DFT results

Ba2ZnO3 in No. 15, n-type conduction by r2SCAN + spin-orbit coupling → (S²σ/τ)_max at T = 300 K subject to abs(S) ≥ 100 μV/K 2.5 ×10¹⁰ W/(m K² s), (S²σ/τ)_max at T = 600 K subject to abs(S) ≥ 100 μV/K 15 ×10¹⁰ W/(m K² s)